Calculated properties

We ran hybrid DFT (HSE06) on Al on Hf's site in BaHfN2 (P4/nmm) and found that its (0/-1) level relative to the valence band maximum is 0.66 eV and its (0/-1) level's depth below the conduction band minimum is 1.63 eV.
When Se on Cd's site in CdZnSe2 (Pmn21) is calculated with hybrid DFT (HSE06), the (+2/+1) level relative to the valence band maximum is 0.15 eV, the (+2/+1) level's depth below the conduction band minimum is 1.70 eV, the (+1/0) level relative to the valence band maximum is 0.33 eV, the (+1/0) level's depth below the conduction band minimum is 1.52 eV, the (0/-2) level relative to the valence band maximum is 1.67 eV and the (0/-2) level's depth below the conduction band minimum is 0.18 eV.